Calculated properties

Task: estimate the rev-vdW-DF2 result for breakdown of CH3CO already adsorbed on ruthenium (0001) into CH3* and CO* (remark: this method missed its lab check).
Answer: E_TS − E_IS, with the adsorbed reactant as initial state 0.88 eV

Task: estimate the optB88-vdW//rev-vdW-DF2 result for NH2 dissociation to NH + H on Rh(111) with 6.0 preadsorbed NH per nm² (surface cell area 1.01 nm²) (remark: the same calculation in rev-vdW-DF2 missed its lab check on clean surfaces' barriers).
Answer: E_TS − E_IS, with the adsorbed reactant as initial state 1.39 eV, reverse barrier height, E_b,rev, from products at infinite separation on the surface 1.26 eV and change in transition-state energy from the clean surface, with both energies relative to the gas 0.87 eV

Task: estimate the RPBE//rev-vdW-DF2 result for CHOH* decomposition to HCO* + H* on the Si termination of C49-TiSi2(021) in the a < c < b cell setting.
Answer: E_TS − E_IS, with the adsorbed reactant as initial state 0.40 eV

Q: What does RPBE//rev-vdW-DF2 give for the surface step SiI2OC(CH3)(CHC(CH3)(O))* → acac* + SiI2* on the Co/Si-terminated CoSi(100) surface (acac: acetylacetonate) (remark: an adsorbate has partly split; the barrier may be too low, as DFT didn't follow the whole path)?
A: The E_TS − E_IS, with the adsorbed reactant as initial state is 0.59 eV.

Task: estimate the RPBE//rev-vdW-DF2 result for breakdown of COOH already adsorbed on cobalt (0001) into CO* and OH* (remark: the saddle is mainly another motion than the bond's breaking).
Answer: E_TS − E_IS, with the adsorbed reactant as initial state 0.29 eV

Q: What does optB88-vdW//rev-vdW-DF2 give for *Ti(NH2)F3 → *Ti(NH2)F2 + *F on the N/Ti-terminated TiN(100) facet (remark: the same calculation in rev-vdW-DF2 missed its lab check)?
A: The E_TS − E_IS, with the adsorbed reactant as initial state is 1.89 eV.

Task: estimate the r2SCAN+rVV10//rev-vdW-DF2 result for the reaction RhCp(CO)2* → Rh(cyclo[CCHCHCHCH])(CO)2* + H* on Si-terminated MnP-type RhSi(011) (axes b < a < c) (remark: the same calculation in rev-vdW-DF2 missed its lab check).
Answer: E_TS − E_IS, with the adsorbed reactant as initial state 1.50 eV and E_TS relative to the gas-phase reactant -0.72 eV

Q: What does RPBE//rev-vdW-DF2 give for the elementary step SiF3* → SiF2* + F* on the Ni-terminated (100) surface of δ-Ni2Si (axes b < a < c)?
A: The E_TS − E_IS, with the adsorbed reactant as initial state is 0.98 eV.

Task: estimate the r2SCAN+rVV10//rev-vdW-DF2 result for the reaction cyclo[C(CH3)(O)CHCHCHCH]* → (MeCp)* + O* on Ir(211) (remark: the same calculation in rev-vdW-DF2 missed its lab check).
Answer: E_TS − E_IS, with the adsorbed reactant as initial state 1.16 eV

Q: What does r2SCAN+rVV10//rev-vdW-DF2 give for the reaction cyclo[C(CH2)CHCHCHCH]* → cyclo[C(CH2)CCHCHCH]* + H* on Al/Sc-terminated Al3Sc(111) (remark: the same calculation in rev-vdW-DF2 missed its lab check)?
A: The E_TS − E_IS, with the adsorbed reactant as initial state is 1.52 eV and the E_TS relative to the gas-phase reactant is -1.10 eV.

Q: What does optB88-vdW//rev-vdW-DF2 give for the reaction MoN(PF3)2* → Mo(PF3)2* + N* on Mo/N-terminated β-Mo2N(001) (remark: the same calculation in rev-vdW-DF2 missed its lab check)?
A: The E_TS − E_IS, with the adsorbed reactant as initial state is 0.46 eV.

Q: What does rev-vdW-DF2 give for the reaction MoCl* → Mo* + Cl* on Mo(110) precovered with 14.3 Si per nm² (1.12 nm² cell) (remark: this method missed its lab check on clean surfaces' barriers; the surface itself rearranges; the barrier may be too high, as the path starts above the reactants' lowest state)?
A: The E_TS − E_IS, with the adsorbed reactant as initial state is 0.60 eV and the reverse barrier height, E_b,rev, from products at infinite separation on the surface is 0.44 eV.